Calculated properties

r²SCAN+rVV10 predicts that the reaction O-Al(iBu)2* + H2O → O-Al(iBu)(OH)* + isobutane (co-reactant's ligand exchange; following O-H* + Al(iBu)3 → O-Al(iBu)2* + isobutane; the grafted Al is bonded to one O and one OH of the surface) on OH-terminated α-cristobalite SiO2(101) with 4.9 OH nm⁻² as single silanols (simulation cell of area 1.63 nm²) has an ε_HOMO of the starting slab relative to the vacuum level of -5.92 eV, a slab LUMO energy relative to vacuum before the reaction step of -1.65 eV and an outward dipole moment of the cell at the transition state relative to the unreacted surface of 0.31 e Å. r²SCAN+rVV10 predicts that the etch step (*Ge)GeF3 → *GeF + GeF2(g) (GeF2 leaving) on H-terminated Ge(111) (one H per surface Ge atom) (in-plane cell area of 1.25 nm²) (remark: its k-points omit Γ, so the gap may be too wide) has a position of the slab's highest filled level prior to reaction, with the vacuum level set to zero of -5.56 eV, a lowest unoccupied level of the slab relative to the vacuum level before reaction of -4.08 eV and a highest occupied energy level of the slab relative to vacuum after the reaction step and removal of any gaseous product of -4.99 eV. r²SCAN+rVV10 gives the etch step *Al + *NH2 + HF(g) + NH3(g) → *Al-F + NH3(g) + NH3(g) (HF turning NH2 into NH3, with NH3 as the proton's relay) on AlN(10-10) surface with one NH2 on every surface Al atom and one H on every surface N atom (in-plane cell area of 0.93 nm²) a position of the slab's highest filled level prior to reaction, with the vacuum level set to zero of -5.28 eV, a lowest unoccupied level of the slab relative to the vacuum level before reaction of -1.13 eV, a highest occupied energy level of the slab relative to vacuum after the reaction step and removal of any gaseous product of -5.55 eV and an E_LUMO − E_vac of the slab (after the step, any gaseous product desorbed) of -1.38 eV. r²SCAN+rVV10 predicts that the etch step (*Ge)(*Si)(*SiH)GeH + HCl(g) → (*Ge)(*Si)GeHCl + *SiH2 (HCl breaking the Ge-Si dimer bond) on (100)-oriented Si0.5Ge0.5 with a 2×1 surface whose dimer atoms each carry one H (at the Ge initially bonded to H (1.54 Å), Si (2.40 Å), Si (2.46 Å) and Ge (2.44 Å), breaking its 2.46 Å bond, 1.22 nm² cell) (remark: its k-points omit Γ, so the gap may be too wide; one random arrangement of the alloy) has a position of the slab's highest filled level prior to reaction, with the vacuum level set to zero of -5.06 eV and a lowest unoccupied level of the slab relative to the vacuum level before reaction of -3.38 eV. r²SCAN+rVV10 gives the etch step (*N)2Si(OH)2 + H2O(g) → (*N)Si(OH)3 + *NH (H2O breaking the Si-N back bond; once the site has reacted with 1 H2O; the site also has a dative bond to *NH2) on (0001) surface of β-Si3N4 terminated by OH (6.0 nm⁻²) and NH (6.0 nm⁻²) (in-plane cell area of 1.50 nm²) (remark: one edge is a state of the slab's back; the surface is metastable, as it has a lower form) a position of the slab's highest filled level prior to reaction, with the vacuum level set to zero of -6.43 eV and a lowest unoccupied level of the slab relative to the vacuum level before reaction of -1.81 eV. r²SCAN+rVV10 gives the etch step (*Si)(*SiH)2Si• + BCl3(g) → (*Si)(*SiH)2SiCl + BCl2(g) (the dangling bond taking Cl from BCl3) on H-terminated Si(110) (one H per surface Si atom) (in-plane cell area of 1.25 nm²) (remark: its k-points omit Γ, so the gap may be too wide) a position of the slab's highest filled level prior to reaction, with the vacuum level set to zero of -5.07 eV, a lowest unoccupied level of the slab relative to the vacuum level before reaction of -3.86 eV and a highest occupied energy level of the slab relative to vacuum after the reaction step and removal of any gaseous product of -5.47 eV. r²SCAN+rVV10 gives the reaction O-GaEt2* + H2O → O-GaEt(OH)* + C2H6 (co-reactant's ligand exchange; following O-H* + GaEt3 → O-GaEt2* + C2H6; the grafted Ga is bonded to one O and one OH of the surface) on α-Al2O3(0001) hydroxylated to 15.3 bridging OH/nm² (simulation cell of area 1.37 nm²) an ε_HOMO of the starting slab relative to the vacuum level of -5.13 eV, a slab LUMO energy relative to vacuum before the reaction step of -0.92 eV and an outward dipole moment of the cell at the transition state relative to the unreacted surface of -0.07 e Å. r²SCAN+rVV10 gives the reaction O-H* + Sn(NMe2)4 → O-Sn(NMe2)3* + HNMe2 (first ligand exchange) on hydroxylated β-Ga2O3(010), with 5.8 terminal OH and 5.8 bridging OH per nm² (simulation cell of area 1.37 nm²) a highest occupied level of the slab relative to the vacuum level after the reaction and removal of any gaseous product of -4.99 eV, an E_LUMO of the reacted slab vs. vacuum (any gas-phase product removed) of -3.12 eV and a change in outward dipole moment per cell from the pre-reaction to the post-reaction surface (any gaseous product removed) of 0.29 e Å. r²SCAN+rVV10 predicts that the reaction O-H* + Si2Cl6 → O-Si(SiCl3)Cl2* + HCl (first ligand exchange; SiCl3 = trichlorosilyl) on hydroxylated HfO2(-111) of the monoclinic phase, with 2.3 terminal and 2.3 bridging OH groups and 2.3 H2O per nm² (simulation cell of area 1.31 nm²) (remark: other bonds change too) has a highest occupied level of the slab relative to the vacuum level after the reaction and removal of any gaseous product of -6.77 eV, an E_LUMO of the reacted slab vs. vacuum (any gas-phase product removed) of -1.94 eV and a change in outward dipole moment per cell from the pre-reaction to the post-reaction surface (any gaseous product removed) of -0.16 e Å. r²SCAN+rVV10 gives the reaction N-GaMe2* + N → N-GaMe(CH2)* + NH (hydrogen abstraction by a radical; following N-H* + GaMe3 → N-GaMe2* + CH4; the grafted Ga is bonded to one N and one NH2 of the surface) on GaN(10-10), with one NH2 on each top Ga and one H on each top N (0.99 nm² cell) an ε_HOMO of the starting slab relative to the vacuum level of -5.17 eV, a slab LUMO energy relative to vacuum before the reaction step of -2.61 eV and an outward dipole moment of the cell at the transition state relative to the unreacted surface of -0.22 e Å.